{"compound": "hexagonal aluminum nitride (AlN)", "space_group": "P6₃mc, No. 186", "system": "Se on N's site at the threading screw (c-type) dislocation, b = [0001], line direction [0001], lowest-energy core found, one defect every 10.0 Å along the line", "method": "r²SCAN", "nearest-neighbor distance of Se at the dislocation core, charge state +1 [angstrom]": 2.48, "q_Löwdin(Se) at the dislocation core, defect charge q = +1 [e]": -0.11, "distance r from the core center, most stable site, charge state +1 [angstrom]": 1.7, "excess Voronoi volume, in the undecorated dislocation core, of the lowest-energy site for defect charge +1 [%]": 24.5}